Simulation summary

According to HISS, Co6Hf4InMg3 (Pm) (remark: doubtful: the average over energy may be far from the value at the Fermi level itself, and can even change the other way) has a density of states within about 0.4 eV of the Fermi energy of 0.594 states/eV per atom. According to r2SCAN meta-GGA, SnIn2FeO6 (R-3) (spins alternating (0001) planes) (remark: doubtful: the cell isn't fully relaxed) has a density of states within about 0.4 eV of the Fermi energy of 0.174 states/eV per atom, a highest spin moment of any atom of 3.657 μB and an E − EFM (reference started ferromagnetic) of -102.1 meV per Fe atom. According to GGA-PBEsol, RhSrAs (P2_13) has a density of states within about 0.4 eV of the Fermi energy of 0.327 states/eV per atom. At the MS2 level, Ti6ZrC2N5 (Cm) shows a density of states within about 0.4 eV of the Fermi energy of 0.334 states/eV per atom. At the r2SCAN meta-GGA level, Nb3Mg2O8 (C2/m) (remark: doubtful: a missing or small moment may come from starting with too little spin, or none) shows a density of states within about 0.4 eV of the Fermi energy of 0.252 states/eV per atom. At the r2SCAN meta-GGA level, Al8Ni2Co (P-1) (on the lattice of CoNi2Sn8) shows a density of states within about 0.4 eV of the Fermi energy of 0.558 states/eV per atom, a GH of 17.23 GPa, a Young's modulus (Voigt–Reuss–Hill average) of 40.34 GPa, an isotropic Poisson ratio (VRH) of 0.170, a longitudinal acoustic velocity (polycrystalline average) of 3.990 km s⁻¹ and a transverse elastic wave velocity in the polycrystal of 2.515 km s⁻¹. According to GGA-PBEsol, Cr2TaMoC4 (Pmm2) (Pmm2 order with 67% unlike pairs) has a density of states within about 0.4 eV of the Fermi energy of 0.435 states/eV per atom and a total energy with respect to the Pmm2 configuration with 44% unlike-atom pairs of -19.94 meV/atom. At the GGA-PBEsol level, Fe5B2Si (I4/mcm) shows a density of states within about 0.4 eV of the Fermi energy of 0.902 states/eV per atom, a spin polarization near the Fermi level of -40.45 % and a highest spin moment of any atom of 1.923 μB. At the DFT-LDA level, Ga2InSe4 (Pm) shows a density of states within about 0.4 eV of the Fermi energy of 0.176 states/eV per atom. At the r²SCAN+rVV10 level, Ag2CoSc3 (Cmmm) (+2.4% biaxial strain in the (001) plane, other dimensions held) shows a density of states within about 0.4 eV of the Fermi energy of 0.740 states/eV per atom, an E_strain of 13.84 meV/atom and a mean in-plane stress (negative in compression) of 4.869 GPa. According to GGA-PBEsol, Pb2Ir3Co3Ca4 (R-3m) (+1% biaxial strain in the (0001) plane) has a density of states within about 0.4 eV of the Fermi energy of 1.012 states/eV per atom, a spin polarization near the Fermi level of -34.68 %, a highest spin moment of any atom of 1.216 μB, an E_strain of 1.964 meV/atom and a mean in-plane stress (negative in compression) of 1.870 GPa. According to TM, IrCo3Ag4Te8 (R-3m) (-3% biaxial strain in the (0001) plane) has a density of states within about 0.4 eV of the Fermi energy of 0.440 states/eV per atom. According to r2SCAN meta-GGA, NbZrCAs (P-3m1) (+2.4% biaxial strain in the (10-10) plane) has a density of states within about 0.4 eV of the Fermi energy of 0.371 states/eV per atom, an E_strain of 18.65 meV/atom and a mean in-plane stress (negative in compression) of 7.605 GPa. At the r2SCAN meta-GGA level, Sc3Co2Ga (P4/mmm) (spins alternating (110) planes) shows a density of states within about 0.4 eV of the Fermi energy of 0.535 states/eV per atom and a highest spin moment of any atom of 1.079 μB. At the GGA-PBEsol level, PdBa3O4 (R-3c) shows a density of states within about 0.4 eV of the Fermi energy of 0.693 states/eV per atom. According to rMS-RPBEl, Hf3ScC2Te2 (P-3m1) (P-3m1 order with 17% unlike pairs) has a density of states within about 0.4 eV of the Fermi energy of 0.320 states/eV per atom.